BrCdS$_{2}$Sb(010) slab (C2/m, No. 12), film thickness 7.8 Å
functional: r2SCAN+D3(BJ)
remark: doubtful: it includes the strain energy of another functional's geometry
surface energy: 0.40 J/m²

Ge$_{2}$HfSi$_{2}$Ti(100) slab (C2, No. 5), film thickness 4.4 Å
functional: DFT (PBEsol)
surface energy: 1.54 J/m²

AsNi$_{2}$P(11$\bar{2}$0) slab (P$\bar{6}$m2, No. 187), film thickness 7.0 Å
functional: DFT (PBEsol)
surface energy: 1.20 J/m²

Cu3Au-type MnNi$_{3}$(111) slab, film thickness 6.2 Å
functional: DFT (PBEsol)
remark: doubtful: it includes the strain energy of another functional's geometry
surface energy: 2.80 J/m²

BiIn(100) slab (P4/nmm, No. 129), film thickness 12.4 Å
functional: SevenNet-l3i5 (machine-learned potential)
surface energy: 0.31 J/m²

InSb-I(110) slab, film thickness 13.7 Å
functional: DFT (LDA)
surface energy: 0.52 J/m²

NiPV(110) slab (F$\bar{4}$3m, No. 216), film thickness 7.6 Å
functional: DFT (PBEsol)
surface energy: 1.57 J/m²

Cr$_{2}$N$_{5}$Ti$_{3}$(100) slab (C2/m, No. 12), film thickness 16.7 Å
functional: PET-OMat-S (machine-learned potential)
surface energy: 2.00 J/m²